| compound | case | theory | remark | defect charge q stable over the whole Si₀.₇₅Ge₀.₂₅ bandgap [e] |
|---|---|---|---|---|
| interstitial hydrogen near the SiO₂-on-Si₀.₇₅Ge₀.₂₅(110) interface, Si₀.₇₅Ge₀.₂₅ strained to Si | on the a-SiO₂ side, 5.2 Å from interface 2, bonds: 1 O at charge +1, 1 Si at charge -1 | hybrid DFT (HSE06) | one site in one model; shallow levels aren't counted; its depth differs with its charge | 1 |
| interstitial H defect in the near-interface region of a HfO₂/SiO₂/Si₀.₇₅Ge₀.₂₅(001) stack with the Si₀.₇₅Ge₀.₂₅ strained to match Si | 0.4 Å into Si₀.₇₅Ge₀.₂₅ from its (001) underside (interface 4, with SiO₂), Si coordination 2 at defect charge +1 and 1 at defect charge -1 | TASK | one site in one model; shallow levels aren't counted; its depth differs with its charge | -1 |